Calculated properties

Hf4AlN3 (space group P63/mmc) | DFT (PBEsol) | formation energy per atom -1.61 eV per atom
WGeO4 (space group Pnna) | DFT (PBE) | formation energy per atom -1.83 eV per atom
HfV2N3 (space group P-3m1) | PET-OMAD-S (machine-learned potential) | formation energy per atom -1.40 eV per atom
TaVO5 (space group #107) | DFT (PBE) | formation energy per atom -2.42 eV per atom
NbSiCSn (space group #156) | DFT-LDA | formation energy per atom 0.48 eV per atom
PdNiS2 (space group #25) | DFT (PBEsol) | formation energy per atom -0.39 eV per atom
HfZrS4 (space group P-4m2) | PET-OMat-S (machine-learned potential) | formation energy per atom -1.33 eV per atom
ordered CdS0.125Te0.875 (space group #47) | PET-OMAD-S (machine-learned potential) | formation energy per atom -0.28 eV per atom
ZnCdAl4O8 (space group #216) | DFT (PBE) | formation energy per atom -2.52 eV per atom
Zr2PtCu (space group #123) | revPBE (remark: doubtful: it includes the strain energy of another functional's geometry) | formation energy per atom -0.52 eV per atom
AgCu (space group P3m1) | r2SCAN meta-GGA (remark: doubtful: it includes the strain energy of another functional's geometry) | formation energy per atom 0.12 eV per atom
InGaAl2P4 (space group #115) | DFT-LDA | formation energy per atom -0.47 eV per atom
C7Sn (space group P3m1) | PET-OMat-S (machine-learned potential) | formation energy per atom 0.91 eV per atom
Sr2InTaO6 (space group #87) | DFT (PBEsol) | formation energy per atom -2.79 eV per atom
NaBaHfBiO6 (space group #216) | DFT (PBE) | formation energy per atom -2.22 eV per atom
ordered Ga0.75Al0.25As (space group #156) | DFT (PBEsol) | formation energy per atom -0.33 eV per atom